compound; symmetry; measured; functional; result
orthorhombic RbNp2Cl7; No. 65; -; r²SCAN+rVV10 shifted to the HSE06 gap; "refractive index for 589 nm light polarised parallel to the a-axis 1.74; RI at 589 nm (along b) 1.77; n_c(589 nm) 1.76"
ilesite (MnSO4·4H2O); -; refractive index 1.518 (at 589 nm); r²SCAN+U+rVV10 shifted to the HSE06 gap; "index of refraction at 589 nm approximately perpendicular to the bc-plane 1.54; RI at 589 nm (along b) 1.56; index of refraction at 589 nm for light polarized 5° from the c-axis 1.56"
BiCrO3; R3m; -; r²SCAN+U shifted to the HSE06 gap; "ordinary refractive index at 589 nm 2.48; n_c(589 nm) 2.44"
monoclinic Tl2CuPu3O12; No. 12; -; r²SCAN shifted to the HSE06 gap; "refractive index at 589 nm nearly normal to the ab plane 2.48; RI at 589 nm (along b) 2.53; refractive index at 589 nm in a direction 10° from the a axis 2.77"
tetragonal BaScSe2F; No. 123; -; r²SCAN shifted to the HSE06 gap; "ordinary refractive index at 589 nm 2.92; n_c(589 nm) 2.19"
monoclinic MgV2Rh3Sb3; No. 9; -; r²SCAN shifted to the HSE06 gap; "index of refraction at 589 nm for light polarized 32° from the c-axis 5.43; RI at 589 nm (along b) 5.52; refractive index at 589 nm in a direction 52° from the a axis 5.74"
RbTlMoBr6; P-31c; -; r²SCAN+U+rVV10 shifted to the HSE06 gap; "ordinary refractive index at 589 nm 2.15; n_c(589 nm) 2.22"
NASICON-type AgHf2(PO4)3; -; -; r²SCAN shifted to the HSE06 gap; "ordinary refractive index at 589 nm 1.68; n_c(589 nm) 1.71"
Cs2PdCl2F2; Cmmm; -; r²SCAN+rVV10 shifted to the HSE06 gap; "refractive index for 589 nm light polarised parallel to the a-axis 1.85; RI at 589 nm (along b) 1.67; n_c(589 nm) 1.63"
trigonal Cr3TeI6Br; No. 156; -; r²SCAN+U+rVV10 shifted to the HSE06 gap; "ordinary refractive index at 589 nm 3.23; n_c(589 nm) 3.37"
RbK2YV2O8; P-3m1; -; r²SCAN shifted to the HSE06 gap; "ordinary refractive index at 589 nm 1.83; n_c(589 nm) 1.91"
tetragonal TbOAt; No. 129; -; r²SCAN+rVV10 shifted to the HSE06 gap; "ordinary refractive index at 589 nm 2.41; n_c(589 nm) 2.24"
triclinic C18H24I2; No. 2; -; r²SCAN+rVV10 shifted to the HSE06 gap; "refractive index at 589 nm in a direction 39° from the b axis 1.77; index of refraction at 589 nm for light polarized 30° from the c-axis 1.78; refractive index at 589 nm in a direction 51° from the b axis 2.06"
monoclinic RbPbTaS4; No. 11; -; r²SCAN+rVV10 shifted to the HSE06 gap; "refractive index at 589 nm nearly normal to the ab plane 2.42; RI at 589 nm (along b) 2.48; refractive index at 589 nm in a direction 3° from the a axis 2.62"
triclinic AcTcO4F2; No. 1; -; r²SCAN shifted to the HSE06 gap; "refractive index at 589 nm in a direction 13° from the b axis 1.87; refractive index at 589 nm in a direction 24° from the a axis 1.92; index of refraction at 589 nm for light polarized 37° from the c-axis 1.93"
triclinic BiFeVO5; No. 2; -; r²SCAN+U shifted to the HSE06 gap; "index of refraction at 589 nm for light polarized 50° from the c-axis 2.33; refractive index at 589 nm in a direction 27° from the b axis 2.41; refractive index at 589 nm in a direction 38° from the a axis 2.46"
tetragonal Na2GaBSe4; No. 82; -; r²SCAN shifted to the HSE06 gap; "ordinary refractive index at 589 nm 2.49; n_c(589 nm) 2.43"
orthorhombic PmAcS3; No. 62; -; r²SCAN+rVV10 shifted to the HSE06 gap; "refractive index for 589 nm light polarised parallel to the a-axis 2.67; RI at 589 nm (along b) 2.70; n_c(589 nm) 2.71"
trigonal Bi2Sn2S5; No. 164; -; r²SCAN shifted to the HSE06 gap + spin-orbit coupling; "ordinary refractive index at 589 nm 3.98; n_c(589 nm) 4.12"
monoclinic KSbP2Se6; No. 4; -; r²SCAN+rVV10 shifted to the HSE06 gap; "RI at 589 nm (along b) 2.95; refractive index at 589 nm in a direction 22° from the a axis 3.01; index of refraction at 589 nm for light polarized 24° from the c-axis 3.17"
triclinic TeSe3O; No. 1; -; r²SCAN+rVV10 shifted to the HSE06 gap; "refractive index at 589 nm in a direction 21° from the a axis 3.01; refractive index at 589 nm in a direction 20° from the b axis 3.75; index of refraction at 589 nm for light polarized 7° from the c-axis 4.82"
Ca2CoNb2O8; C2/c; -; r²SCAN+U shifted to the HSE06 gap; "refractive index at 589 nm in a direction 24° from the a axis 2.13; RI at 589 nm (along b) 2.16; index of refraction at 589 nm for light polarized 25° from the c-axis 2.20"
monoclinic K2U2PuSe6; No. 12; -; r²SCAN+rVV10 shifted to the HSE06 gap; "refractive index at 589 nm in a direction 3° from the a axis 2.08; refractive index at 589 nm nearly normal to the ab plane 2.33; RI at 589 nm (along b) 2.48"
orthorhombic PbB2S4; No. 66; -; r²SCAN shifted to the HSE06 gap + spin-orbit coupling; "refractive index for 589 nm light polarised parallel to the a-axis 2.78; RI at 589 nm (along b) 2.96; n_c(589 nm) 2.95"